First-principles data

At the MACE-MPA-0 (machine-learned potential) level, hexagonal YAuGe (#186) shows a softest optical mode frequency at q = 0 (negative if unstable) of 74.53 cm⁻¹.
At the GGA-PBEsol level, hexagonal Cd2MnSe3 (#186) (remark: not the ground state) shows a softest optical mode frequency at q = 0 (negative if unstable) of 20.66 cm⁻¹.